{"compound": "a-In-Zn-O (cation ratio In:Zn = 1:2)", "system": "O atom (bonded to 4 Zn; 2.99 Å from the defect) at an O vacancy with one H 2.5 Å away (charge -1; as H on metal; the missing O was bonded to 1 In and 3 Zn; the metals nearest to the vacant site are In at 1.6 Å, Zn at 1.8 Å, Zn at 1.8 Å, Zn at 2.1 Å and In at 3.4 Å)", "method": "DFT-r2SCAN", "remark": "not checked against measurements; a learned potential made the glass; it may ionize in a larger cell; metals trap two of the electrons, and in HSE06 such forms are almost never as stable as charge +1; without the cell's charged background, about 0.2 eV higher per unit of positive charge; with the core hole its sign may differ", "O 1s binding energy shift without final-state effects, relative to the O average in the defect-free film [eV]": 0.16, "initial-state O 1s core-level binding energy shift relative to the same atom in the defect-free structure [eV]": -0.13}
{"compound": "a-Ga-Zn-O (cation ratio Ga:Zn = 1:5)", "system": "O atom (bonded to 1 Ga and 2 Zn at 1.83 to 2.00 Å), defect-free, melt-quenched sample 7", "method": "r2SCAN with semicore states", "remark": "such values missed their lab check; a learned potential made the glass", "¹⁷O QCC (C_Q) [MHz]": -1.86}
{"compound": "reaction Cu(P(CH3)3)(acac)* → Cu(acac)* + P(CH3)3* on Al-terminated θ-CuAl2(001) precovered with 2.7 CH3CH(CH2)CH3 per nm²", "system": "1.83 nm² cell, acac: acetylacetonate", "method": "r2SCAN+rVV10//rev-vdW-DF2", "remark": "the same calculation in rev-vdW-DF2 missed its lab check on clean surfaces' barriers; the surface itself rearranges; a bond is so stretched that an adsorbate may be little more than its pieces; the layer rearranges into a higher form than its reference, and a lower one may exist; an adsorbed state may be short-lived; it may split as it lands; the saddle has no imaginary mode on a rigid slab; the search may have missed a lower arrangement of the layer; further bonds break past the saddle", "transition-state energy relative to the adsorbed reactant [eV]": 1.05}
{"compound": "zirconium carbide (ZrC)", "space_group": "Fm-3m", "system": "Ti at the Zr position, chemical potentials bounded by the elemental phases or spontaneous vacancy formation, competing compounds not considered", "method": "PBEsol on r2SCAN geometries", "remark": "not checked against measurements", "Ti impurity formation energy in the Zr-rich limit, referenced to bulk Ti [eV]": -0.32, "Ti impurity formation energy in the C-rich limit, referenced to bulk Ti [eV]": -1.29}
{"compound": "free-standing (001) slab of polar orthorhombic (Pca21) ZrO2 with 6 cation layers", "system": "polar c axis, 1×2 cell, 2 OH⁻ on the P+ face and 2 H⁺ on the P− face, 1 Ba_Zr + 1 V_O per 53 Å² cell, Ba in the outermost cation layer of the P+ face", "method": "LDA on r2SCAN+rVV10 geometries", "remark": "not checked against measurements; includes a lasting rearrangement of the host; sensitive to the arrangement of H", "doping-induced change in the vacuum level difference (positive polar surface minus negative polar surface) [eV]": 0.25}
{"compound": "amorphous 4:1:1 indium-gallium-zinc oxide", "system": "O atom (bonded to 2 In, 1 Ga and 1 Zn; 3.78 Å from the defect) at an O vacancy (charge 0; the missing O was bonded to 3 In; nearest metals In at 1.5 Å, In at 2.3 Å, In at 2.8 Å, In at 3.8 Å and In at 3.9 Å)", "method": "DFT-r2SCAN", "remark": "such values missed their lab check; a learned potential made the glass; includes a lasting rearrangement of the glass", "¹⁷O QCC (C_Q) [MHz]": -2.98, "electric-field-gradient (EFG) asymmetry η": 0.78}
{"compound": "dissociation of adsorbed SiH3CH3 into adsorbed SiH2CH3 and H on the Ta-covered, Si-terminated TaSi2(10-12) surface (17.7 Ta nm⁻²)", "system": "slab cell with a surface area of 1.53 nm²", "method": "harmonic transition-state theory on r2SCAN+rVV10//rev-vdW-DF2", "remark": "the same calculation in rev-vdW-DF2 missed its lab check on clean surfaces' barriers; the layer has a lower arrangement that the search missed; further bonds break past the saddle", "log10 of the reactive sticking probability at 300 °C": 0.0}
{"compound": "gas-phase dissociative ionization e⁻ + HfCl2(NMe2)2 → HfCl2(NMe2) + NMe2⁺ (rearranged) + 2 e⁻", "method": "ωB97M-V//ωB97X-D3(BJ)", "remark": "not checked against measurements", "thermochemical reaction threshold ΔE(0 K) [eV]": 9.91}